Q: What does r²SCAN give for CaPtAl2 (No. 160)?
A: The resistivity–mean free path product along the worst axis is 15.8 ×10⁻¹⁶ Ω m².

Q: What does r2SCAN+rVV10 give for Y4As2PTe (No. 10)?
A: The resistivity–mean free path product along the worst axis is 28.9 ×10⁻¹⁶ Ω m².